Task: estimate the DFT-HSE06 result for BaCaAl4O8 (Pm, monoclinic) (biaxial ε_∥ = -0.75%, (100) plane).
Answer: calculated smallest valence-to-conduction band gap at the same k-point 6.198 eV, median photon energy hν for optical transitions 14.00 eV, strain energy E_s 1.221 meV per atom and average in-plane stress (σ_xx + σ_yy)/2 (tensile > 0) -2.061 GPa

Task: estimate the PBE0@PBE result for RbO4Cl (P4_2/nmc, tetragonal).
Answer: calculated smallest valence-to-conduction band gap at the same k-point 8.397 eV

Q: What does DFT-HSE06 give for lithium tetraselenophosphate (Pmn2_1, orthorhombic) (biaxial ε_∥ = -0.8%, (010) plane)?
A: The calculated smallest valence-to-conduction band gap at the same k-point is 2.991 eV, the directional harmonic mean hole mass ⟨1/m_h*⟩⁻¹ is 1.140 mₑ, the strain energy E_s is 0.389 meV per atom and the average in-plane stress (σ_xx + σ_yy)/2 (tensile > 0) is -0.337 GPa.

Q: What does evGW@r2SCAN give for potassium niobate (P4mm, tetragonal) (shear strain of +1.8% between the [110] and [001] directions)?
A: The calculated smallest valence-to-conduction band gap at the same k-point is 5.096 eV.

Task: estimate the DFT-PBEsol result for Y2Ga4ScAlN8 (Amm2, orthorhombic).
Answer: calculated smallest valence-to-conduction band gap at the same k-point 1.927 eV

Task: estimate the r2SCAN+D4 result for C14H10B2Cl4O4 (P-1, triclinic).
Answer: calculated smallest valence-to-conduction band gap at the same k-point 3.025 eV

Task: estimate the optB88-vdW result for orthorhombic zinc germanium nitride (Pna2_1, orthorhombic) (+2.25% uniaxial deformation along [100], cell otherwise fixed).
Answer: calculated smallest valence-to-conduction band gap at the same k-point 1.791 eV
Experimentally, ZnGeN2 (Pna21) has a band gap of 3.4 eV (vapor-liquid-solid grown, photoluminescence).

Task: estimate the r2SCAN50 result for germanium disulfide (P4_2/nmc, tetragonal).
Answer: calculated smallest valence-to-conduction band gap at the same k-point 5.234 eV

Task: estimate the DFT (LDA) result for calcite-type GaBO3 (R-3c).
Answer: calculated smallest valence-to-conduction band gap at the same k-point 4.542 eV

Task: estimate the WC result for cubic double perovskite lead scandium tantalate.
Answer: calculated smallest valence-to-conduction band gap at the same k-point 2.513 eV

Q: What does B1WC give for FePSe (P2_1/c, monoclinic) (under uniaxial strain of +1.5% in the [001] direction)?
A: The calculated smallest valence-to-conduction band gap at the same k-point is 1.570 eV.

Task: estimate the optB88-vdW result for SrBa2Te3 (P-3m1, trigonal) (using the SrPb2Te3 cell parameters).
Answer: calculated smallest valence-to-conduction band gap at the same k-point 2.144 eV